- [TeO(C<sub>2</sub>H<sub>5</sub>NO<sub>2</sub>)(OH)<sub>2</sub>] (solvent: water), seesaw, singlet, ligand bound by 1 carboxyl O, protonated at amine N; ligand, in any protonation state: glycinate: B3LYP-D4/C-PCM with no outer waters bond length from Te to the ligand's carboxyl O 2.478 Å, bond length from Te to oxo 1.857 Å, shortest bond length from Te to hydroxide 1.989 Å, longest bond length from Te to hydroxide 1.998 Å